1. film of TaS$_{2}$(0001) on SrCaGe(100): r²SCAN+rVV10 with HSE06 band edges (remark: this method failed a lab check: a barrier's change between two metals on one substrate) n-type barrier height 0.566 eV, p-type barrier height 0.290 eV
2. film of MgCu$_{2}$(110) on In$_{2}$O$_{3}$(110): r²SCAN+rVV10 with HSE06 band edges (remark: this method failed a lab check: a barrier's change between two metals on one substrate) n-type barrier height -0.343 eV, p-type barrier height 2.95 eV
3. BP(001) with a ScSi overlayer: r²SCAN with HSE06 band edges (remark: this method failed a lab check: a barrier's change between two contacts on one III–V crystal; this method failed a lab check: a barrier's change between two nitrides or other such compounds on Si or Ge) n-type barrier height 0.725 eV, p-type barrier height 1.22 eV
4. film of Ti$_{2}$AlC(0001) on B$_{4}$C(010): r²SCAN+rVV10 with HSE06 band edges (remark: this method failed a lab check: a barrier's change between two metals on one substrate) n-type barrier height 2.33 eV, p-type barrier height 1.45 eV
5. Sn(100) on an Al$_{2}$O$_{3}$(100) (β-gallia structure) substrate: r²SCAN+rVV10 with HSE06 band edges n-type barrier height 2.77 eV
6. Pd(111) on a ZrO$_{2}$(001) (tetragonal zirconia structure) substrate: r²SCAN+rVV10 with HSE06 band edges n-type barrier height 1.79 eV
7. film of Ta$_{2}$C(01-11) on BP(110): r²SCAN+rVV10 with HSE06 band edges (remark: this method failed a lab check: a barrier's change between two metals on one substrate) n-type barrier height 1.28 eV, p-type barrier height 0.667 eV
8. film of Ru(10-10) on SrHfO$_{3}$(101): r²SCAN+rVV10 with HSE06 band edges (remark: this method failed a lab check: a barrier's change between two metals on one substrate) n-type barrier height 2.31 eV, p-type barrier height 3.43 eV